Simulation summary

r2SCAN gives an Si-site S substitution at the coincidence interface joining tetragonal MoSi₂(110) to Si-terminated 3C-SiC(111) (Γ = 1/0.71 atoms/nm², 4:9 interface supercell, twisted by 0.1°, SiC lattice strained -2% and -2.3%) (remark: not checked against measurements; an idealized interface, with no sites tried inside the SiC) a free-surface segregation energy from a substitutional site in bulk MoSi2 (negative if bound) (solute on the MoSi2 fracture surface) of -2.44 eV.

r2SCAN predicts that substitutional Co on Mo sites at the MoSi₂(110)/TiN(111) interface (tetragonal MoSi₂, Ti-terminated TiN) (Γ = 1/0.71 atoms/nm², 4:9 interface supercell, twisted by 0.1°, TiN lattice strained 0.9% and 0.6%) (remark: not checked against measurements; an idealized interface, with no sites tried inside the TiN; the conductor would break within itself first) has a free-surface segregation energy from a substitutional site in bulk MoSi2 (negative if bound) (solute on the MoSi2 fracture surface) of -2.36 eV.

r2SCAN predicts that Cu-for-Si substitution at the CSL interface of tetragonal MoSi₂(110) and WC-type TaN(0001) (Ta-terminated) (Γ = 1/0.71 atoms/nm², 4:9 interface supercell, twisted by 0.1°, TaN lattice strained 2.8% and 2.5%) (remark: not checked against measurements; an idealized interface, with no sites tried inside the TaN; the host has moments that may be an artifact; the conductor would break within itself first) has a free-surface segregation energy from a substitutional site in bulk MoSi2 (negative if bound) (solute on the TaN fracture surface) of -0.41 eV.